Simulation summary

crystal; system; method; remark; log10(k/s⁻¹) for barrier crossing from the adsorbed state at 25 °C; log10(k/s⁻¹) for barrier crossing from the adsorbed state at 250 °C; log10(k/s⁻¹) for barrier crossing from the adsorbed state at 600 °C
(101) surface of α-cristobalite SiO2 with a single-silanol density of 4.9 nm⁻²; etch step (*NH)SiF(CH3)2 + HF(g) + NH3(g) → *NH2 + NH3(g) + SiF2(CH3)2(g) (HF breaking the last Si-N back bond, with NH3 as the proton's relay), 1.63 nm² cell; transition-state theory on HSE06-D3(BJ)//r2SCAN+rVV10 with a ωB97M-V cluster correction; "r2SCAN+rVV10 missed its lab check on barriers; a higher saddle may lie on the way; a proton is already shared or passed in the adsorbed state; the products lie above the transition state"; 3.6; 7.9; 10.3